DFT results

We ran HSE06 on In₂Hf₃S₆ (space group C2/m, no. 12) and found that its calculated band-gap energy (incl. SOC) is 0.00 eV.
We ran r2SCAN on Ti₁₀GaSb₅ (space group I422, no. 97) and found that its calculated band-gap energy (incl. SOC) is 0.00 eV.
When Ba₄PtTi₃O₁₂ (space group P3m1, no. 156) is calculated with HSE06, the calculated band-gap energy (incl. SOC) is 2.39 eV.
When Na₂PtH₂ (space group I4/mmm, no. 139) is calculated with HSE06, the calculated band-gap energy (incl. SOC) is 0.00 eV.